Calculated properties

| Formula | Space group | System | Method | Remark | Result |
|---|---|---|---|---|---|
| m-ZrO$_{2}$ | - | C in an interstitial position ($\mathrm{C_{i}}$), net spin 1 μB at charge -1 and 0 μB at charge -2, in a metastable form at charge -1 | HISS | one charge is never the lowest (negative U); such values missed their lab check | E$_{rel}$ (q = -1, from the q = -2 geometry) 1.17 eV; Huang-Rhys parameter for charge state -1, from the relaxed geometry of charge state -2 29; ħΩ (charge -1, -1/-2 configuration coordinate) 35 meV; E$_{rel}$ (q = -2, from the q = -1 geometry) 1.20 eV; Huang-Rhys parameter for charge state -2, from the relaxed geometry of charge state -1 25; ħΩ (charge -2, -1/-2 configuration coordinate) 42 meV |
| bixbyite In$_{2}$O$_{3}$ | - | Tc atom occupying an In lattice site ($\mathrm{Tc_{In}}$), on the In site with 6 O neighbours at a mean 2.18 Å, net spin 2 μB at charge +2 and 3 μB at charge +1, in a metastable form at charge +2 | r²SCAN + one-dimensional multiphonon theory with HSE06 coupling | other routes probably dominate; depends on where the coupling is taken; such values missed their lab check badly, and real capture can be far faster | direct NMP electron capture cross section, 300 K, charge state +2 2e-16 cm² |
| added fluorine atom in amorphous Ru$_{37}$Ta$_{37}$N$_{26}$ | - | in one cell, at the most stable site, with nearby atoms Ta 2.16, Ta 2.19, Ta 2.59 Å away | r2SCAN meta-GGA | a most stable site has a host atom moved to another place, and a lower one may have been missed; a learned potential made the glass | lowest of the three normal-mode frequencies of fluorine in a rigid host 269 cm^-1; middle of the three F normal-mode frequencies in a rigid host 292 cm^-1; wavenumber of the highest of three localised fluorine modes in a rigid host 369 cm^-1 |
| diamond-cubic Ge | Fd$\bar{3}$m | substitutional Sr ($\mathrm{Sr_{Ge}}$), charge -2, Sr relaxed off the site, like an interstitial beside a vacancy | HSE06 hybrid DFT | its small supercell probably lowers the symmetry; from a small supercell, whose images affect the defect strongly | interatomic distance from Sr to each of its 3 nearest Ge among the neighbours of Sr and of its original site 2.92 angstrom; d(Sr–Ge) for the 4th closest Ge atom among the neighbours of Sr and of its initial site 2.97 angstrom; d(Sr–Ge) for the 5th closest Ge atom among the neighbours of Sr and of its initial site 3.26 angstrom |
| monoclinic HfO$_{2}$ | - | defect pair of Cu in an interstitial position and a N atom occupying an O lattice site ($\mathrm{Cu_{i}}$–$\mathrm{N_{O}}$), charge -1, spin 1/2, on the O site with 4 Hf at a mean 2.20 Å, about C1 symmetry, nucleus: Hf with 7 O at 2.03 to 2.29 Å, 4.3 Å from the atom with the most spin | DD-PBE0 on HSE06 geometries | this charge is never the stable one | integrated spin magnetization in the atom's Voronoi volume 0.016 electrons |
| uncharged 180° domain wall in a CuInP2S6-type monolayer of CuInP2Se6 | - | at -2% biaxial strain, started between two rows of mobile ions, two walls per 2 cells | r²SCAN+rVV10 | not checked against measurements; the wall may be at a saddle, and functionals differ widely | domain wall energy (negative if stripe domains are favored) -2.30 meV/Å; maximum polar displacement between domain walls normalized to the single-domain value 1.01 |
| one adsorbed indium atom on a dimerized Si(100)-(2×1) surface whose dimer atoms each carry a single chlorine atom | - | - | r²SCAN+rVV10 | may depend on the cell and k-mesh | shortest adatom–Cl bond length at the global-minimum site 3.03 angstrom; adatom z coordinate at its ground-state site, with the clean surface's topmost atom at z = 0 1.42 angstrom; net atomic charge from Bader analysis at the most stable site 0.78 e; abs(μ$_{spin}$) on the adatom (Hirshfeld, lowest site) 0.00 μB |
| non-crystalline In-Ga oxide of metal composition In:Ga = 2:1 | - | O atom (bonded to 3 In and 1 Ga at 1.83 to 2.45 Å), defect-free, quenched sample 7 | HSE06 on r²SCAN geometries | such values missed their lab check; a learned potential made the glass | oxygen-17 quadrupolar coupling C_Q 2.99 MHz |
| NbC | Fm$\bar{3}$m | vacancy-assisted Au migration, on C's site, paired with a vacancy of C | optB86b-vdW on r²SCAN geometries | not checked against measurements; activation energies built on it missed their lab check | 3D migration barrier 3.33 eV; highest transition-state energy among the impurity hops, referenced to the ground-state impurity–vacancy complex 3.17 eV |
| amorphous Ga-Zn oxide (Ga:Zn = 2:1) | - | Ga atom (bonded to 4 O at 1.83 to 1.89 Å) (the highest in coupling of 3 such), defect-free, quenched sample 7 | r2SCAN meta-GGA | such values missed their lab check; a learned potential made the glass | ⁷¹Ga quadrupolar coupling constant C_Q 18.3 MHz; electric field gradient asymmetry parameter 0.89 |
| gaseous S2Cl2 | - | name: disulfur dichloride | binary-encounter-Bethe (BEB) theory on G0W0 levels//ωB97X-D3(BJ) | not checked against measurements | ionization rate constant K$_{iz}$ for Maxwellian electrons at T$_{e}$ = 2 eV 3.7e-16 m³/s; ionization rate constant K$_{iz}$ for Maxwellian electrons at T$_{e}$ = 3 eV 3.2e-15 m³/s; ionization rate constant K$_{iz}$ for Maxwellian electrons at T$_{e}$ = 5 eV 2.1e-14 m³/s; ionization rate constant K$_{iz}$ for Maxwellian electrons at T$_{e}$ = 10 eV 1.1e-13 m³/s |
| Ge (Fd-3m) with Mg on 1.56% of the Ge sites (6.8×10²⁰ cm⁻³) | - | periodic array of neutral dopants, at the undoped r2SCAN lattice, no spin-orbit coupling, conduction band edge taken at L | r2SCAN meta-GGA | the same calculation in HSE06 missed its lab check; the band edge that is followed isn't the host's outermost in this method | theoretical change in E$_{g}$ with doping (host-like valence edge to host-like conduction edge) -0.127 eV |
| beta-Ga2O3 | C2/m | Sn on Ga's site next to a vacancy of Ga, charge 0, spin 1, on the Ga site with 4 O at a mean 1.84 Å and the Ga site with 4 O at a mean 1.84 Å, about C2h symmetry, nucleus: Ga with 4 O at 1.83 to 1.88 Å, 3.27 Å from the atom with the most spin, mean of 4 alike | PBEsol on HSE06 geometries | - | ⁶⁹Ga quadrupole coupling constant 14.9 MHz; integrated spin magnetization in the atom's Voronoi volume -0.001 electrons |
| OH/H$_{2}$O-terminated AlN(0001) (3:1, one adsorbate on each top Al atom) | - | Br atom (no bond to the surface; accepting 3 H bonds from O) of reacted HBr (split into Br (with no bond to the surface) and H (on O)), coverage 1.00 per nm² | PBEsol ΔSCF on r²SCAN+rVV10 geometries | not checked against measurements; the slab has an unscreened polarization field; the surface is metastable, as it has a lower form; other products may be lower | ΔBE(Br 3d5/2) vs. Br bonded to H in HBr(g) -4.53 eV |
| α-cristobalite SiO$_{2}$(101) slab with single (Q3) silanols at a coverage of 4.9 nm⁻² | - | Mn atom (in HMnO; bonded to O, and to 2 O of the surface) of the adsorbed product of the step O-Mn(EtCp)* + H2O → O-Mn(OH)* + EtCpH (earlier: Mn(EtCp)2 binds at O-H and loses EtCp as EtCpH), coverage 0.61 per nm² | PBEsol ΔSCF on r²SCAN+rVV10 geometries | not checked against measurements; the product may have lower forms; less sure, as electrons probably drifted into a level that the hole pulls down; about the mean of a spin-split line; less sure for a transition metal in a compound | core-level Mn 2p3/2 binding-energy shift (relative to Mn bonded to 8 C in gaseous Mn(MeCp)(CO)3) 1.43 eV |
| Zn4SeS3 | P-43m | Bi on Zn's site, an ordered alloy, in the growth that favours it most, with chemical potentials relative to the elements of 0 eV for Bi and -0.99 eV for Zn | r²SCAN with HSE06 band edges | not converged with the cell's size; an unsure finite-size correction; not checked against measurements | formation energy in the +3 charge state with the Fermi level at the valence band maximum 0.81 eV |